Simulation summary

| formula | symmetry | system | functional | result |
|---|---|---|---|---|
| hexagonal MoP | - | +3.6% [11-20]/[0001] shear strain | MS1 | electronic DOS in a window of about ±0.2 eV centered on the Fermi energy 0.369 states/eV per atom; Fermi-surface average of v$_{F}$ 6.444 10⁵ m/s; strain energy per atom 10.41 meV atom⁻¹; shear stress component 6.481 GPa |
| Sn$_{2}$CGe | P6$_{3}$mc, no. 186 | (10-10)-plane biaxial strain: -3.6% | OFR2 | electronic DOS in a window of about ±0.2 eV centered on the Fermi energy 0.170 states/eV per atom |
| PdNiAuIn | Pmmm, no. 47 | (001)-plane biaxial strain: -1% | OFR2 | electronic DOS in a window of about ±0.2 eV centered on the Fermi energy 0.277 states/eV per atom; strain energy per atom 2.304 meV atom⁻¹; average in-plane stress (tensile positive) -2.295 GPa |
| TiMoS$_{4}$ | R3m, no. 160 | lattice parameters set to ZrMoS$_{4}$ values | LDA | electronic DOS in a window of about ±0.2 eV centered on the Fermi energy 0.433 states/eV per atom |
| Zr$_{3}$S$_{5}$Te | P3m1, no. 156 | - | rVV10 | electronic DOS in a window of about ±0.2 eV centered on the Fermi energy 0.244 states/eV per atom |
| ordered Ir$_{3}$Si$_{0.5}$Ge$_{0.5}$ | I-42m, no. 121 | +2.25% strain along [001], no Poisson relaxation | r2SCAN+SOC | electronic DOS in a window of about ±0.2 eV centered on the Fermi energy 0.554 states/eV per atom; strain energy per atom 10.76 meV atom⁻¹; uniaxial stress σ (positive in tension) 10.60 GPa |
| Ca$_{2}$FeCo$_{3}$Si$_{2}$P$_{2}$ | C2, no. 5 | (001)-plane biaxial strain: -1.2% | mTASK | electronic DOS in a window of about ±0.2 eV centered on the Fermi energy 0.402 states/eV per atom |
| CaLaPd | I4mm, no. 107 | - | HISS+SOC | electronic DOS in a window of about ±0.2 eV centered on the Fermi energy 0.724 states/eV per atom; Fermi-surface average of v$_{F}$ 4.238 10⁵ m/s |